First-principles data

SrPd2Al (P6_3/mmc, #194), (10-10) face, film thickness 3.8 Å by r²SCAN -> work function 2.95 eV
K4Si2As3P (Cm, #8) by r²SCAN -> B_0 24 GPa
Mg2CdHgSeTe3 (Pm) by PET-MAD-S 1.6 (machine-learned potential) -> Voigt–Reuss–Hill shear modulus 12.68 GPa, Young's modulus (Voigt–Reuss–Hill average) 34.30 GPa, highest zone-center phonon frequency of the computed cell 264.9 cm^-1, excess enthalpy over a mechanical mixture of Pm Mg2Cd2SeTe3 and Pm Mg2Hg2SeTe3 0.142 meV/atom, ν_VRH 0.353, aggregate compressional wave velocity V_P 3.272 km/s
Pd2In3 (P-3m1, #164), Nb_Pd defect, 16.7% Nb doping by LDA -> D(E) averaged from about 0.4 eV below to about 0.4 eV above E_F 0.468 states/eV per atom
Cs6Na3Ir3O2Cl16 (P1, #1), dopant pair: middle by optPBE-vdW -> total spin moment per cell 2 Bohr magnetons, maximum local spin moment 0.426 Bohr magnetons
RhSn2, film with its surfaces parallel to the (101) planes, approximately 11 Å thick, with Ge on the outermost Sn sites by HSEsol -> work function 4.61 eV
Bi2OS2 (Cmme, #67), P_S defect (4-fold site), site fraction 1/12 by LDA (remark: doubtful: it includes the strain energy of another functional's geometry) -> substitutional energy 1.87 eV
La3GdCd12 (P-6m2) by HISS -> calculated energy gap 0.00 eV